Calculated properties

| crystal | symmetry | case | method | remark | result |
|---|---|---|---|---|---|
| Ti$_2$Mo$_2$SeTe$_7$ | P3m1 | bismuth on the tellurium site (site 2 of 7), substituted fraction x = 1/21 | r2SCAN+rVV10 | - | lattice parameter along the a axis 3.572 angstrom; lattice constant c 28.14 angstrom; mean distance between the dopant and its 3 nearest neighbours 3.003 angstrom; volume change per atom -0.417 % |
| La$_2$Ag$_4$ZnGa$_3$ | P$\bar{4}$m2 | neutral lanthanum-site vacancy, 30-atom supercell | EV93 | - | density of electronic states g(E) within roughly 0.4 eV on either side of the Fermi level 0.627 states/eV per atom |
| Pb$_2$Ti$_3$O$_8$ | C2/m | - | GW (G₀W₀@r2SCAN) | - | calculated direct gap E$_g$,dir 3.821 eV |
| Ba2ThS6 | P42/nmc | (100) surface, 10.9 Å film | HISS | doubtful: it includes the strain energy of another functional's geometry | surface energy σ 0.48 J m-2 |
| A15-type V$_3$Ge | - | manganese on the vanadium site, substituted fraction x = 1/24 | DFT-r2SCAN | - | density of electronic states g(E) within roughly 0.4 eV on either side of the Fermi level 1.113 states/eV per atom |
| ZrTiSe$_4$ | P2/m | rhenium on the titanium site, substituted fraction x = 1/4 | DFT-r2SCAN | doubtful: it includes the strain energy of another functional's geometry | substitution energy 3.62 eV |
| Mg$_2$ZnO$_3$ | P$\bar{3}$m1 | neutral zinc-site vacancy, 24-atom supercell | DFT-PBEsol | - | net spin magnetisation per cell 2 μB; maximum atom-resolved spin moment 0.201 μB |
| Ti$_5$Ru$_3$ | - | (110) surface slab, about 9 Å thick, with manganese in place of the outermost ruthenium | SOGGA | - | WF 4.36 eV |
| Ba3SrBi2S | Immm | - | DFT-r2SCAN | doubtful | directional harmonic mean hole mass ⟨1/m$_h$*⟩⁻¹ 0.560 m_0 |
| Pd$_8$AuSn$_2$ | Immm | neutral palladium-site vacancy (next to 2 Au, 8 Pd and 2 Sn), 33-atom supercell | DFT-HSE06 | - | density of electronic states g(E) within roughly 0.4 eV on either side of the Fermi level 0.283 states/eV per atom |
| Ti$_5$NbRu$_6$(001) slab | Immm | slab thickness = 13.0 Å | DFT-PBEsol | - | WF 4.55 eV |
| PdAu$_3$In$_2$(001) slab | C2/m | slab thickness = 8.9 Å | HSE12s | - | calculated energy band gap 0.00 eV |
| V12Pt3As | Pmmm | neutral Pt-on-V antisite (site 2 of 5), 32-atom cell, from the pure elements | MACE-MPA-0 (machine-learned potential) | - | formation energy E$_f$ 0.11 eV |
| Cs$_2$AlF$_5$ (dicesium pentafluoroaluminate) | P4/mmm | - | DFT-HSE06 | - | E$_{form}$ -3.37 eV per atom |
| TaW$_4$Mo$_4$(100) slab | I4/mmm | slab thickness = 4.7 Å | DFT-r2SCAN | - | surface energy σ 4.06 J m-2 |
| InAl$_2$Sb$_3$(100) slab | C2 | slab thickness = 6.7 Å | DFT-HSE06 | - | electron affinity 4.49 eV |